* Li2CaSiSe4 [I-42m, #121], (310) face: r2SCAN+rVV10 surface energy 0.56 J/m²
* alpha-tungsten disilicide: r2SCAN meta-GGA mass density 9.90 g/cm^3, ΔE vs. competing phases -101 meV per atom, cohesive energy 6.08 eV per atom, Fermi-level density of states 0.06 per eV per atom; vs experiment: density 9.8 g/cm³
* InGaAsP [R3m, #160]: derived from AFQMC on cohesion (with the RPA's size correction) correlation contribution to E_coh 1.64 eV per atom
* wolframite-type scandium niobate [P2/c, #13]: r2SCAN meta-GGA bulk modulus B 180 GPa